DFT results

[LAK on r2SCAN geometries] amorphous InGaZnO4, O atom (bonded to 1 In, 1 Ga and 1 Zn at 1.84 to 2.15 Å), defect-free, quenched sample 1 (remark: such values missed their lab check; a learned potential made the glass): quadrupole coupling C_Q of ¹⁷O = 4.47 MHz